| Formula | Symmetry | System | Method | Distance from the Er atom to its nearest neighbour, S (charge +1) [Å] | Displacement of the Er atom from the lattice site (charge +1) [Å] |
|---|---|---|---|---|---|
| Ge4SeS3 | P-1 | Er on Ge's site, an ordered alloy, on the 2i site with 3 S neighbours at a mean 2.44 Å | r²SCAN+rVV10 | 2.71 | 0.45 |